Calculated properties

| Compound | Case | Functional | Remark | Change from the bulk in the spacing between cation layers 1 and 2 (counted from the surface, mean of both faces) [%] | Change from the bulk in the spacing between cation layers 2 and 3 (counted from the surface, mean of both faces) [%] | Change from the bulk in the spacing between cation layers 3 and 4 (counted from the surface, mean of both faces) [%] | Change from the bulk in the spacing between cation layers 4 and 5 (counted from the surface, mean of both faces) [%] |
|---|---|---|---|---|---|---|---|
| slab model of the monoclinic ZrO2 (111) surface (P21/c, free-standing, 8 cation layers) | unpassivated | r²SCAN+rVV10 | this method missed its lab check | -0.2 | 0.2 | 0.1 | 0.1 |